DFT results

Compound  Space group  System  Method  Remark  Largest local magnetic moment (spin contribution) [μB]
KTaO3  C2/m  neutral O vacancy (site 2 of 3), 30-atom cell  DD-RSH-CAM  doubtful: differences from other cells or methods may come from unequal k-meshes, smearings or other settings  0.471
Co2V2O7  C2/m  -  r2SCAN+rVV10  -  2.588
potassium manganese chloride KMnCl3  P4/mbm  (100) slab, 3.4 Å thin film  r2SCAN  not the ground state  4.515
Ag2RuBr6  R-3  -  r2SCAN+D3(BJ)  -  1.164